Calculated properties

[AM05] LaPtGe3 (I4mm, #107): density of states N(E) averaged over approximately EF ± 0.2 eV = 0.275 states/eV per atom
[rMS-RPBEl] Ti3Mo2 (R-3m, #166): V/N = 16.3 Å^3/atom
[GGA-PBEsol] TaNb2Mo3 (P4/mmm, #123): density of states N(E) averaged over approximately EF ± 0.4 eV = 0.711 states/eV per atom
[r²SCAN] In5Ga2As3Bi4 (R3m, #160): calculated band gap Eg = 0.00 eV